Computed values

Crystal	Symmetry	System	Theory	Result
Hg6SeS2Te3	P31m	-	SevenNet-0 (machine-learned potential)	enthalpy of formation -0.2 eV per atom
orthorhombic Ag1 Al4 Ni3	Cmmm	under biaxial strain of -0.75% in the (001) plane	GGA-PBEsol	cell volume per atom 13 Å3/atom
NbSTe	R3m	-	DFT-LDA	density of states N(E) averaged over approximately EF ± 0.2 eV 1.058 states/eV per atom; ⟨vF⟩ 2.089 10⁵ m/s
zinc-blende CdS	F-43m	ε_biax = -3% in the (001) plane, all other strains zero	GGA-PBE	energy relative to the unstrained structure 19.54 meV/atom; mean biaxial stress (tension positive) -3.922 GPa